Formula, Symmetry, System, Method, Remark, Result
ScAlF₆, #225, lattice parameters set to YAlF₆ values, r²SCAN+D3(BJ), without LO-TO splitting, highest zone-center phonon frequency 564 cm⁻¹
CaLaPt₂Zn₂, #164, -, MACE-MPA-0 (machine-learned potential), -, elastic constant C44 25.26 GPa; Poisson's ratio (Hill average) 0.350; longitudinal speed of sound in a polycrystal 3.160 km/s; transverse speed of sound in a polycrystal 1.517 km/s; elastic Debye temperature 181.2 K